Simulation summary

Task: estimate the HSE06+D3(BJ)//r²SCAN+rVV10 result for a 2-atom Rh cluster on Si(111), with one CH3 on each top Si atom (unreacted with the surface) (remark: the same calculation in r2SCAN+rVV10 missed its lab check; may include a change of the surface itself; a lower flat form between the capping groups may have been missed; rests on an intact structure that is metastable against reacting with the surface; the program warned about an electronic state).
Answer: energy of the heaped or upright form less the flat-lying form -1.18 eV

Task: estimate the HSE06 ΔSCF on r²SCAN geometries result for the metal atom (of those within 4 Å) whose 1s level changes most at interstitial H (charge +1) in a-InGaZnO (In:Ga:Zn = 5:1:6) (remark: not checked against measurements; a learned potential made the glass; some sites include a lasting rearrangement of the glass).
Answer: dispersion (1 s.d.) of indium 3d core-level shifts among the 8 such sites occupied by indium 0.34 eV and dispersion (1 s.d.) of zinc 2p core-level shifts among the 8 such sites occupied by zinc 0.36 eV

Task: estimate the transition-state theory on ωB97M-V//PBE0-D3(BJ) result for the gas-phase reaction PH2(NHtBu) → PH + tBuNH2 (remark: not checked against measurements; the products need a change of spin).
Answer: log10 of the high-pressure-limit rate constant in s⁻¹ at 200 °C -12.2, log10 of the high-pressure-limit rate constant in s⁻¹ at 300 °C -7.8 and log10 of the high-pressure-limit rate constant in s⁻¹ at 400 °C -4.6

Q: What does r²SCAN + transition-state theory with r²SCAN vibrations give for a Si monovacancy in NiSi [Pnma] (remark: this method missed its lab check on diffusion in compounds)?
A: The log10 of the defect diffusion coefficient along the b axis in cm²/s at 300 °C is -10.8.

Task: estimate the DFT (PBEsol) result for the Σ3 (110)/(114)[1-10] asymmetric tilt grain boundary in CsCl-type RuAl (remark: not checked against measurements).
Answer: E_GB 1.493 J m⁻²

Q: What does r2SCAN meta-GGA give for a Ga atom (bonded to 4 O; 3.34 Å from the defect) at interstitial H (charge -1; as H on metal; nearest metals Ga at 1.5 Å, Ga at 2.9 Å, Ga at 2.9 Å, Ga at 3.0 Å and Ga at 3.3 Å) in amorphous Ga2O3 (remark: such values missed their lab check; a learned potential made the glass; usually not the lowest form at this charge)?
A: The ⁷¹Ga C_Q is 24.8 MHz and the η (EFG) is 0.17.

Task: estimate the PBEsol on r²SCAN+rVV10 geometries result for a coherent rutile TiO₂/HfO₂ multilayer with periodic (001) stacking (5/1 cation-plane sequence, zero-stress C2/m structure, ideal rutile axis convention, a ≤ b) (remark: not checked against measurements; the rutile cell can't hold a distortion that may lower it).
Answer: a-axis Born effective charge averaged over the Ti atoms 6.07 e, mean Ti BEC along b 6.07 e, site-averaged BEC of Ti along c 7.22 e, a-axis Born effective charge averaged over the Hf atoms 5.72 e, mean Hf BEC along b 5.72 e and site-averaged BEC of Hf along c 7.47 e

Q: What does transition-state theory on r²SCAN+rVV10 (no better than guessing on published processes) give for the initial uptake of tricarbonyl(trimethylenemethane)ruthenium after the inhibitor butylphosphonic acid (100 Pa; a full layer wherever it stays) on 2×1 reconstruction of Si(100) saturated with one H per dimer atom, compared against amorphous SiO₂ carrying 4.1 OH per nm² (precursor pressure at the surface 10 Pa) (remark: this method missed its lab check on sticking probabilities; first steps on ideal surfaces, not a film's selectivity; one patch of a glass that a learned potential made; the reference surface relaxed to a lower form; the slab has a lower form; this approach missed its lab check on selectivity; uptake on H-terminated Si is rough; uptake on SiO2 may be too high)?
A: The common logarithm of the H-terminated Si to SiO₂ uptake-rate ratio at T = 150 °C is 2.5, the common logarithm of the H-terminated Si to SiO₂ uptake-rate ratio at T = 250 °C is 2.5 and the common logarithm of the H-terminated Si to SiO₂ uptake-rate ratio at T = 350 °C is 2.0.

Q: What does ωB97X-D3(BJ) give for the bimolecular gas-phase insertion step SiCl₂ + BBr₃ → BBr₂SiBrCl₂?
A: The q(B) (Hirshfeld, product) is 0.01 e and the q(Si) (Hirshfeld, product) is 0.24 e.

Q: What does r²SCAN+rVV10 give for one Cr atom on defect-free freestanding single-layer 1T-PtSe₂ (at the global minimum of the potential energy surface)?
A: The out-of-plane distance from the center plane of the sheet is 0.48 angstrom, the net Bader charge of Cr is 1.23 e, the Hirshfeld magnetic moment of Cr is 2.85 Bohr magnetons, the total spin moment of the cell is 2 Bohr magnetons, the shortest chromium–selenium distance is 2.39 angstrom and the shortest chromium–platinum distance is 2.44 angstrom.

Q: What does ωB97X-D3(BJ) give for gaseous Bi(NMe2)3 (name: tris(dimethylamido)bismuth)?
A: The central atom–ligand distance d(Bi–N) is 2.120 angstrom, the smallest N–Bi–N bond angle is 91 deg and the largest ∠N–Bi–N is 105 deg.

Q: What does rev-vdW-DF2 give for the reaction MoHCp(CO)* → MoH(CO)* + (Cp)* on Mo(110) (remark: this method puts whole depositions too far uphill)?
A: The reaction energy E_rxn, non-interacting separate adsorbates is 0.27 eV.

Q: What does r²SCAN+rVV10 give for an isolated slab with 8 metal-atom layers built from bulk P21/c ZrO₂ in the (110) orientation (1 × (O → 2 Cl) per face per cell, cell area 39 Å²) (remark: not checked against measurements; the k-mesh can miss a band edge)?
A: The ionisation potential averaged over the two faces is 8.40 eV, the electron affinity averaged over both surfaces is 4.55 eV and the calculated band gap E_g (counting any surface states) is 3.84 eV.

Task: estimate the ωB97M-V//ωB97X-D3(BJ) result for the gas-phase dissociation BMe2(OSiH3)⁺ → BMe2 + SiH3O⁺ (rearranged) (remark: not checked against measurements).
Answer: energy of dissociation at 0 K 3.13 eV

Q: What does r²SCAN ΔSCF on r²SCAN+rVV10 geometries give for a surface O atom (bonded to Si, and to Zr of the adsorbate; accepting an H bond from O; 0.3 Å above the adsorbate-free surface's top heavy atom) beside reacted Zr(NEtMe)4 (turned into C12H33N4Zr (with H from the slab, on O)) on α-quartz SiO2(0001) with 9.7 geminal silanols per nm² (coverage 0.70 per nm²) (remark: its lab check passed, but had no case like this; other products may be lower)?
A: The O 1s core ionization energy (relative to the vacuum level of the surface with no adsorbate, calibrated using one experimental peak) is 536.07 eV, the O 1s binding energy shift relative to the substrate peak is -1.94 eV, the O 1s CLS in the initial-state approximation, relative to the substrate peak is -1.21 eV and the O 1s XPS shift due to final-state effects, measured from the substrate's own peak is -0.73 eV.

Task: estimate the ωB97X-D3(BJ) result for gaseous Sb(NMe2)3⁺ (doublet, cation of: tris(dimethylamido)antimony).
Answer: E_ZPE 6.701 eV